Formula, Symmetry, Case, Theory, Remark, Result
reaction C5H6* → C5H5* + H* on the Al-terminated Al₃Ta(110) surface, -, -, harmonic transition-state theory on optB88-vdW//rev-vdW-DF2, the same calculation in rev-vdW-DF2 missed its lab check on barriers; a lower minimum than the products' lies just after the saddle, base-10 logarithm of the per-site reverse rate constant in s⁻¹ at 300 °C and unit coverages 6.1
bare Cu(111) surface, -, "reaction AlMe2(OiPr) → AlMe(OiPr)* + Me* (AlMe2(OiPr) = isopropoxodimethylaluminium) at a full inhibitor layer of acetylacetone (enol) (bound by Hacac → C5H7O2* + ½ H2; 2.7 per nm²), lateral cell area 1.48 nm², under 10 Pa of gas", transition-state theory on r2SCAN+rVV10, "not checked against measurements; from a constrained structure, not a true saddle; the inhibitors move aside, over an unknown barrier; the top may be a constrained point on the way into the layer; with estimated vibrations", log10 of the attempt frequency for reaction from the adsorbed state in s⁻¹ at 250 °C 13.1; log10 of the rate constant from the adsorbed state in s⁻¹ at 250 °C 0.8
α-AlF3(11-20), -, "reaction Al* + 3 F* + SiCl4(g) → Al vacancy + AlF2Cl(g) + SiFCl3(g) at a top Al atom (originally bonded to 5 F), 1.39 nm² cell", rev-vdW-DF2//r2SCAN+rVV10, r2SCAN+rVV10 missed its lab check on which materials etch, ΔE_overall per atom removed 3.28 eV
NTa, No. 187, "WC-type, uniaxial tension along [2-1-10], other stress components relaxed", RPBE, -, true tensile stress σ at ε = 1% 5.16 GPa; true tensile stress σ at ε = 2.5% 12.5 GPa; true tensile stress σ at ε = 5% 23.7 GPa; true tensile stress σ at ε = 7.5% 32.8 GPa; true tensile stress σ at ε = 10% 40.4 GPa; true tensile stress σ at ε = 12.5% 46.6 GPa
wurtzite AlN co-doped with Mg (16.7% of cation sites) and Ta (8.33% of cation sites), -, "ε = +2% (biaxial), (0001) film, Al₃₆Mg₈Ta₄N₄₈ SQS supercell, collective wurtzite-to-wurtzite inversion via the layered-hexagonal geometry", PBEsol, not checked against measurements, "activation barrier for ferroelectric switching 151.9 meV per formula unit; ΔE(reversed − initial), same dopant site occupancy 6.1 meV per formula unit; spontaneous polarisation along c, taken as half the switched charge 114.8 μC/cm²"
monoclinic HfO₂, -, "vanadium at the Hf position, total magnetization (μB): 0 for q = +1, 1 for q = 0", HSE06, "from an extrapolated curve; such barriers missed their lab check, and real ones can be far lower", "classical electron trapping barrier from configuration-coordinate potential energy curves, defect charge +1 before capture 1.80 eV"
pristine (100) surface of TiN, -, "isopropoxodimethylaluminium adsorbed, 1.16 nm² surface unit cell", transition-state theory on rev-vdW-DF2//r2SCAN+rVV10, not checked against measurements, Arrhenius activation energy of molecular desorption at 250 °C 2.36 eV; base-10 logarithm of the rate constant for desorption of the intact molecule in s⁻¹ at 150 °C -7.7; base-10 logarithm of the rate constant for desorption of the intact molecule in s⁻¹ at 250 °C -2.3; base-10 logarithm of the rate constant for desorption of the intact molecule in s⁻¹ at 350 °C 1.3; base-10 logarithm of the rate constant for desorption of the intact molecule in s⁻¹ at 450 °C 3.9
the reaction BH3* → BH2* + H* on Mo(110) precovered with 10.7 O per nm², -, 1.12 nm² cell, optB88-vdW//rev-vdW-DF2, "the same calculation in rev-vdW-DF2 missed its lab check on clean surfaces' barriers; the layer has a lower arrangement that the search missed; the barrier may be far too high, as the path may not begin at the reactant's lowest pose; the layer rearranges into a higher form than its reference, and a lower one may exist; the barrier may be too low, as DFT didn't follow the whole path; any barrier to entering the layer is left out", saddle-point energy with respect to the gaseous reactant -1.10 eV
rock salt-type Al₀.₆₇Sc₀.₃₃N:Gd (4.17% of cations), -, "fully relaxed, single Al₃₀Sc₁₆Gd₂N₄₈ SQS", HSE06 on r2SCAN+rVV10 geometries, this method missed its lab check; 4f levels left out, calculated VBM–CBM gap (counting any defect levels) 2.19 eV
"AlN with 8.33% cation-site La doping in the layered-hexagonal (h-BN-type) phase, layers held planar", -, "lattice-matched in plane to wurtzite (0001), biaxially strained by -2%, one SQS supercell (Al₄₄La₄N₄₈)", LDA, not checked against measurements, total energy difference with respect to the wurtzite-phase film 542.3 meV per formula unit
free pair of neutral chromium and barium atoms, -, "lowest electronic state found, relative to the separated-atom limit", scalar-relativistic PBE0, not checked against measurements, interaction energy at a separation of 1.3 Å 44.69 eV; interaction energy at a separation of 1.4 Å 29.27 eV; interaction energy at a separation of 1.5 Å 19.20 eV; interaction energy at a separation of 1.6 Å 12.62 eV; interaction energy at a separation of 1.8 Å 5.682 eV; interaction energy at a separation of 2 Å 2.639 eV
reaction cyclo[CH(SiH2)CHCHCHCH]* → cyclo[CH(SiH)CHCHCHCH]* + H* on Ni/Si-terminated NiSi(010) (axes b < a < c), -, -, r2SCAN+rVV10//rev-vdW-DF2, not checked against measurements, ΔE of reaction with adsorbates at infinite separation -0.34 eV